| formula | symmetry | case | method | remark | isotropic hyperfine coupling constant of ⁶⁷Zn [MHz] | axial hyperfine parameter b(⁶⁷Zn) (where A∥ = a + 2b) [MHz] |
|---|---|---|---|---|---|---|
| InGaZnO4 | P2/m, monoclinic | N_{O} defect, Ga and Zn ordered in rows, charge 0, spin 1/2, on the O site with 2 Ga and 2 Zn at a mean 2.03 Å, about Cs symmetry, nucleus: Zn with 1 N at 1.98 Å and 3 O at 1.98 to 2.00 Å, 1.98 Å from the atom with the most spin | PBEsol on HSE06 geometries | the isotropic part lacks core polarization | -21.5 | -2.25 |
| B4 ZnO | - | C_{O} defect, charge 0, spin 1, about C1 symmetry, nucleus: Zn with 3 O at 1.96 to 2.00 Å and 1 C at 2.01 Å, 2.01 Å from the atom with the most spin | r²SCAN on HSE06 geometries | the isotropic part lacks core polarization | 12.9 | 4.81 |